DFT results

formula & symmetry & functional & result \\
\hline
Cs2USBr5 & I4mm & r2SCAN+U & theoretical energy gap 1.77 eV \\
Pb2 Sb2 Te5 & P$\bar{3}$m1, trigonal & r2SCAN+rVV10 & electron eff. mass (ab plane) 0.22 mₑ; c-axis electron effective mass 0.69 mₑ \\
C$_{10}$H$_{16}$BrN$_{2}$S$_{4}$Sb & P$\bar{1}$, triclinic & r2SCAN+rVV10 & average volume per atom 11.4 Å³ per atom \\
H1 O2 Pm1 & P2$_{1}$/m, monoclinic & r2SCAN & electron effective mass along b 0.41 mₑ; m$_{e}$* (⊥ bc) 0.51 mₑ; c-axis electron effective mass 0.59 mₑ \\
Rb3 Se1 Te3 V1 & R3m, rhombohedral & r2SCAN+rVV10 & Rb-site V$_{zz}$ -5.03 ×10²¹ V/m²; asymmetry parameter of the electric field gradient at Rb 0.26; Rb quadrupolar coupling constant C$_{Q}$ (absolute value) 16.2 MHz; max. NQR freq. (Rb) 8.20 MHz; V-site V$_{zz}$ -0.42 ×10²¹ V/m²; asymmetry parameter of the electric field gradient at V 0.00 \\
Y4As3P & Cmmm & r2SCAN & optical dielectric constant (real part, 633 nm) 8.2; absorptive part ε$_{2}$ of the complex permittivity for 633 nm light 10 \\
Ge2 Mg1 O8 Sr3 & P$\bar{3}$m1, trigonal & r2SCAN & Ge quadrupolar coupling constant C$_{Q}$ (absolute value) 34.8 MHz; max. NQR freq. (Ge) 5.80 MHz \\
Ba3 Cd1 O9 Te2 & P$\bar{3}$m1, trigonal & r2SCAN & density of electronic states at ε$_{F}$ 0.013 per eV per atom \\
Ga1 Si7 Ti4 & I$\bar{4}$m2, tetragonal & r2SCAN & bulk modulus 136 GPa \\
La1 O4 Ta1 & C2/c, monoclinic & r2SCAN & DOS effective mass m$_{d}$* of the conduction band 2.7 mₑ; effective density of states at the conduction band edge at 300 K 1.1e+20 cm^-3; E$_{CB2}$ − E$_{CB1}$ 0.04 eV; hole mass 2.4 mₑ; effective hole mass for density of states calculations 3.5 mₑ; effective density of states in the valence band at 300 K 1.7e+20 cm^-3 \\
Sc2MgAg3 & P4/mmm & r2SCAN & ⟨q$_{Bader}$⟩(Sc) 1.55 e; ⟨q$_{Bader}$⟩(Mg) 1.53 e; ⟨q$_{Bader}$⟩(Ag) -1.54 e \\
MgTiPt4Zn2 & P4/mmm & r2SCAN & number of 3d electrons per titanium atom in filled states 2.8; centre of gravity of the occupied Ti 3d states with respect to the Fermi energy -2.91 eV; number of 5d electrons per platinum atom in filled states 9.2; centre of gravity of the occupied Pt 5d states with respect to the Fermi energy -3.65 eV; number of 3d electrons per zinc atom in filled states 10; centre of gravity of the occupied Zn 3d states with respect to the Fermi energy -7.49 eV \\
Au1 La1 Zn11 & C2/m, monoclinic & r2SCAN & density of electronic states at ε$_{F}$ 0.25 per eV per atom \\
Cu2 Ni4 P6 Sr3 & Immm, orthorhombic & r2SCAN & enthalpy of formation -0.78 eV/atom \\
Ag1 Ca1 F6 Ni1 & C2/c, monoclinic & HSE06 & largest magnitude of the magnetisation integrated over one Ni-centred atomic sphere 1.71 μ_B; largest magnitude of the magnetisation integrated over one Ag-centred atomic sphere 0.63 μ_B \\
In3 Pa1 Pb2 Se6 & C2/m, monoclinic & r2SCAN+rVV10 & number of 6s electrons per lead atom in filled states 1.9; normalized first moment of the occupied Pb 6s projected density of states about the VBM -7.45 eV; number of 6p electrons per lead atom in filled states 1.6; number of 5s electrons per indium atom in filled states 1.8; normalized first moment of the occupied In 5s projected density of states about the VBM -3.04 eV; number of 5p electrons per indium atom in filled states 1.0 \\